DFT results

r2SCAN meta-GGA run on Nb2W3Mo2 (R-3m) finished: theoretical density = 13.52 g/cm^3, energy relative to competing phases = 1 meV per atom, cohesive energy = 6.95 eV per atom, density of states at the Fermi level = 0.43 per eV per atom
r2SCAN meta-GGA run on S4SbSc6 (Cmcm, no. 63) finished: ΔEf = -1.8 eV per atom
r2SCAN meta-GGA run on La5CuBi3 intermetallic (P63/mcm, no. 193) (remark: with spin-orbit coupling) finished: energy relative to competing phases = 43 meV per atom
r2SCAN meta-GGA run on Pd15Sb (palladium antimonide) (P4/mmm, no. 123) finished: incompressibility = 179 GPa
G0W0@r2SCAN run on AsBe2Ge2P3 (C2, no. 5) finished: G₀W₀ onset energy for fast impact ionization by hot electrons = 5.9 eV, onset energy of fast impact ionization for holes (G0W0) = 5.1 eV, hot-electron lifetime 15 eV above the conduction band edge (G0W0) = 0.57 fs, calculated Eg (G0W0, as used in the ionization rates) = 1.69 eV
r2SCAN meta-GGA run on YSnGe (Cmcm) finished: net magnetic moment μ = 0.0 μ_B/atom
r2SCAN meta-GGA run on hcp Gd finished: ΔEf = 0.0 eV per atom
DD-r2SCANH with spin-orbit coupling run on chalcopyrite As2MgSn finished: excess of the smallest direct bandgap over the fundamental bandgap at the DD-r2SCANH level = 0.00 eV
r2SCAN+rVV10 run on PrInTe2 (praseodymium indium telluride) (R-3m, no. 166) finished: ΔEf = -1.2 eV per atom
DFT (PBEsol) run on Nb3Te (niobium telluride) (Pm-3n, no. 223) finished: theoretical density = 9.46 g/cm^3, energy relative to competing phases = -5 meV per atom, density of states at the Fermi level = 0.53 per eV per atom
r2SCAN meta-GGA run on Cu2InBS4 (I-4) finished: mean atomic volume = 17 Å³/atom
G0W0@r2SCAN run on Be2GeP4Sn (I-4, no. 82) finished: calculated G₀W₀ quasiparticle band gap = 1.80 eV
r2SCAN+rVV10 run on Zn3Sb2 (C2/m), (110) surface finished: surface energy = 0.5 J m⁻²
r2SCAN+rVV10 run on K2CO3 (P21/c), (001) surface finished: surface energy = 0.4 J m⁻²
r2SCAN meta-GGA run on CaMg4Ga2 intermetallic (Cmmm, no. 65) finished: mean atomic volume = 23 Å³/atom
HSE06, as a correction to r2SCAN+rVV10 run on SrBi2Te4 (strontium bismuth telluride) (R-3m, no. 166), (0001) surface finished: ionisation energy calculated with HSE06 = 5.24 eV, electron affinity χ of the lowest-energy surface calculated with HSE06 = 4.28 eV
r2SCAN+D3 run on CaF12Sb2 (P-1, no. 2) finished: calculated smallest direct bandgap minus fundamental bandgap of an isolated layer = 0.02 eV, monolayer ionization potential = 11.32 eV, vacuum level difference across the freestanding monolayer = 0.00 eV, calculated band gap increase from bulk to freestanding monolayer = 0.27 eV, net magnetic moment per unit area of a freestanding monolayer = 0 μB per nm²
HSEsol run on O5STi (Pnma, no. 62) finished: ΔEf = -2.2 eV per atom; vs experiment: O5STi (phase not stated): formation enthalpy -1637 kJ/mol, or -2.4238 eV/atom (298 K)
r2SCAN+rVV10, with faces that a learned potential relaxed and DFT didn't run on Rb2Hg3Se4 (Ibam), face: (1 0 1) finished: formation energy of a 5 nm nanoparticle from MLIP-relaxed slabs (no DFT relaxation) = -0.637 eV per atom
r2SCAN meta-GGA run on CN4Si2 (C2, no. 5), without spin polarization finished: theoretical density = 2.28 g/cm^3, cohesive energy = 5.93 eV per atom
r2SCAN+rVV10 run on kesterite AgCuSe4SnZn finished: ΔEf = -0.4 eV per atom
HSE06 hybrid DFT run on Ba2ZnO3 (barium zinc oxide) (C2/c, no. 15) finished: calculated band gap = 4.5 eV
r2SCAN meta-GGA run on α-Bi2Se3, neutral V_Se, under selenium-rich conditions finished: formation enthalpy = 1.8 eV
r2SCAN meta-GGA run on SmCo4B (P6/mmm) finished: theoretical density = 8.76 g/cm^3, energy relative to competing phases = 60 meV per atom, density of states at the Fermi level = 0.53 per eV per atom